{"formula": "cubic Ba3Pd4Au4", "sg": "I-43m, No. 217", "xc": "r2SCAN", "gold electric field gradient (V_zz) [×10²¹ V/m²]": -31.2, "η_Q(Au)": 0.00, "magnitude of e²qQ/h at the Au site [MHz]": 412, "position of the highest-frequency peak in the gold NQR spectrum [MHz]": 206}
{"formula": "hexagonal Y2ZrIr3", "sg": "P63/mmc, No. 194", "xc": "r2SCAN", "iridium electric field gradient (V_zz) [×10²¹ V/m²]": 26.9, "η_Q(Ir)": 0.08, "magnitude of e²qQ/h at the Ir site [MHz]": 531, "position of the highest-frequency peak in the iridium NQR spectrum [MHz]": 266}
{"formula": "La2AgAuGe2", "sg": "P3m1", "xc": "r2SCAN", "gold electric field gradient (V_zz) [×10²¹ V/m²]": 42.2, "η_Q(Au)": 0.00, "magnitude of e²qQ/h at the Au site [MHz]": 558, "position of the highest-frequency peak in the gold NQR spectrum [MHz]": 279}
{"formula": "monoclinic CoAuTe4", "sg": "P2/m, No. 10", "xc": "r²SCAN+rVV10", "gold electric field gradient (V_zz) [×10²¹ V/m²]": 24.7, "η_Q(Au)": 0.32}
{"formula": "Ca2FeIrO6", "sg": "P21/c", "xc": "r²SCAN+U", "iridium electric field gradient (V_zz) [×10²¹ V/m²]": 19.4, "η_Q(Ir)": 0.30, "magnitude of e²qQ/h at the Ir site [MHz]": 383, "position of the highest-frequency peak in the iridium NQR spectrum [MHz]": 194}
{"formula": "BaCaPtSi3", "sg": "Fmmm", "xc": "r2SCAN", "platinum electric field gradient (V_zz) [×10²¹ V/m²]": 36.6, "η_Q(Pt)": 0.11}
{"formula": "trigonal Co2PtTe6", "sg": "P-31m, No. 162", "xc": "r²SCAN+rVV10", "platinum electric field gradient (V_zz) [×10²¹ V/m²]": 5.18, "η_Q(Pt)": 0.00}
{"formula": "tetragonal Sr2IrZn3Ge4", "sg": "P-4m2, No. 115", "xc": "r2SCAN", "iridium electric field gradient (V_zz) [×10²¹ V/m²]": -5.19, "η_Q(Ir)": 0.00}
{"formula": "orthorhombic SrPtAu", "sg": "Imma, No. 74", "xc": "r2SCAN", "gold electric field gradient (V_zz) [×10²¹ V/m²]": -30.4, "η_Q(Au)": 0.24, "magnitude of e²qQ/h at the Au site [MHz]": 402, "position of the highest-frequency peak in the gold NQR spectrum [MHz]": 203}
{"formula": "tetragonal BaPt2Bi2", "sg": "I4/mmm, No. 139", "xc": "r²SCAN+rVV10", "platinum electric field gradient (V_zz) [×10²¹ V/m²]": -7.10, "η_Q(Pt)": 0.00}
{"formula": "hexagonal La3Pt2AuIn3", "sg": "P-62m, No. 189", "xc": "r2SCAN", "gold electric field gradient (V_zz) [×10²¹ V/m²]": 7.22, "η_Q(Au)": 0.00, "magnitude of e²qQ/h at the Au site [MHz]": 95.5, "position of the highest-frequency peak in the gold NQR spectrum [MHz]": 47.8}
{"formula": "orthorhombic Ca2AuTe", "sg": "Cmcm, No. 63", "xc": "r²SCAN+rVV10", "gold electric field gradient (V_zz) [×10²¹ V/m²]": 12.3, "η_Q(Au)": 0.84, "magnitude of e²qQ/h at the Au site [MHz]": 163, "position of the highest-frequency peak in the gold NQR spectrum [MHz]": 90.4}
{"formula": "orthorhombic K2SrOsO5", "sg": "Immm, No. 71", "xc": "r2SCAN", "osmium electric field gradient (V_zz) [×10²¹ V/m²]": -5.00, "η_Q(Os)": 0.65, "magnitude of e²qQ/h at the Os site [MHz]": 104, "position of the highest-frequency peak in the osmium NQR spectrum [MHz]": 55.5}
{"formula": "NaIrIO6", "sg": "P312", "xc": "r2SCAN", "iridium electric field gradient (V_zz) [×10²¹ V/m²]": -26.0, "η_Q(Ir)": 0.31}
{"formula": "MgPd6Au2", "sg": "C2/m", "xc": "r2SCAN", "gold electric field gradient (V_zz) [×10²¹ V/m²]": -6.07, "η_Q(Au)": 0.04}
{"formula": "hexagonal CeAuSn", "sg": "P63/mmc, No. 194", "xc": "r2SCAN", "gold electric field gradient (V_zz) [×10²¹ V/m²]": 34.0, "η_Q(Au)": 0.00, "magnitude of e²qQ/h at the Au site [MHz]": 449, "position of the highest-frequency peak in the gold NQR spectrum [MHz]": 225}
{"formula": "monoclinic Ca8Pt2Au", "sg": "Cm, No. 8", "xc": "r2SCAN", "platinum electric field gradient (V_zz) [×10²¹ V/m²]": -14.4, "η_Q(Pt)": 0.20, "gold electric field gradient (V_zz) [×10²¹ V/m²]": -9.15, "η_Q(Au)": 0.98, "magnitude of e²qQ/h at the Au site [MHz]": 121, "position of the highest-frequency peak in the gold NQR spectrum [MHz]": 69.5}
{"formula": "orthorhombic TiIr2Al8", "sg": "Immm, No. 71", "xc": "r2SCAN", "iridium electric field gradient (V_zz) [×10²¹ V/m²]": -19.0, "η_Q(Ir)": 0.26}
{"formula": "NaLiHgO2", "sg": "P3m1", "xc": "r2SCAN", "mercury electric field gradient (V_zz) [×10²¹ V/m²]": -23.6, "η_Q(Hg)": 0.00, "magnitude of e²qQ/h at the Hg site [MHz]": 221, "position of the highest-frequency peak in the mercury NQR spectrum [MHz]": 111}
{"formula": "orthorhombic ErAuAl", "sg": "Pnma, No. 62", "xc": "r2SCAN", "gold electric field gradient (V_zz) [×10²¹ V/m²]": 12.0, "η_Q(Au)": 0.69, "magnitude of e²qQ/h at the Au site [MHz]": 159, "position of the highest-frequency peak in the gold NQR spectrum [MHz]": 85.3}
{"formula": "monoclinic Sr2AuRhO6", "sg": "C2/m, No. 12", "xc": "r2SCAN", "gold electric field gradient (V_zz) [×10²¹ V/m²]": 28.7, "η_Q(Au)": 0.23}
{"formula": "BaIrAl2", "sg": "R3m", "xc": "r2SCAN", "iridium electric field gradient (V_zz) [×10²¹ V/m²]": 28.7, "η_Q(Ir)": 0.00}
{"formula": "trigonal IrCu2Zn6", "sg": "P-3m1, No. 164", "xc": "r2SCAN", "iridium electric field gradient (V_zz) [×10²¹ V/m²]": -9.98, "η_Q(Ir)": 0.00, "magnitude of e²qQ/h at the Ir site [MHz]": 197, "position of the highest-frequency peak in the iridium NQR spectrum [MHz]": 98.5}
{"formula": "tetragonal Sc2FeAu", "sg": "P4/mmm, No. 123", "xc": "r2SCAN", "gold electric field gradient (V_zz) [×10²¹ V/m²]": -18.2, "η_Q(Au)": 0.00, "magnitude of e²qQ/h at the Au site [MHz]": 241, "position of the highest-frequency peak in the gold NQR spectrum [MHz]": 120}